Computed values

With r²SCAN, we obtain for AlPdSr (Cmcm) a volume per atom of 22.7 Å³/atom.
Calculations on BeOs2Cr (Fm-3m) with r²SCAN yield a ΔEf of 0.00 eV/atom.
With DD-r2SCANH with spin-orbit coupling, we obtain for KCu3S2 (P-3m1) an energy by which the lowest direct gap exceeds the band gap with the DD-r2SCANH functional of 0.35 eV.
With TASK, we obtain for AgCdVO4 (Cc) a calculated min. direct gap minus Eg (TASK mGGA) of 0.07 eV.
With r2SCAN+rVV10, we obtain for Cu4KAs2 (R-3m) a total magnetic moment per atom of 0.00 μ_B/atom.
Calculations on KP7 (P2_1/m) with HSE yield a calculated minimum direct energy gap of 2.00 eV.
With r2SCAN, of the electrons alone, at long wavelengths, we obtain for IO3 (R-3) an index of refraction of 2.710 and a n_max − n_min of 0.162.
Calculations on Cd6PdO8 (Fm-3m) with r²SCAN yield an electron band mass of 0.23 m0.
With GGA-PBEsol, we obtain for HgLi2Br4 (I-42m) a total magnetic moment per atom of 0.00 μ_B/atom.
Calculations on chalcopyrite AlAgS2 (I-42d) with DD-r2SCANH with spin-orbit coupling yield an energy by which the lowest direct gap exceeds the band gap with the DD-r2SCANH functional of 0.01 eV.
Calculations on PbPd2Li (Fm-3m) with r²SCAN yield a total magnetic moment per atom of 0.00 μ_B/atom.
Calculations on RhNbO4 (Cmm2) with vdW-DF-cx yield a total magnetic moment per atom of 0.00 μ_B/atom.
With r²SCAN, we obtain for LuAuTe2 (P-421m) a density ρ of 9.38 g/cm^3, an energy above the convex hull of competing phases of 69 meV per atom and a cohesive energy (E_coh) of 4.01 eV/atom.
With r²SCAN, we obtain for NiMgLu4 (F-43m) a volume per atom of 24.3 Å³/atom.
Calculations on rock-salt NbC (Fm-3m) with isotropic Eliashberg theory in r2SCAN yield an isotropic Eliashberg Tc of 16.3 K. Experimentally, it has a superconducting temperature of 12 K (NaCl type, 0.5-3% vacancies).
With rev-vdW-DF2, we obtain for HgPb2Br6 (P-1) a density ρ of 5.94 g/cm^3.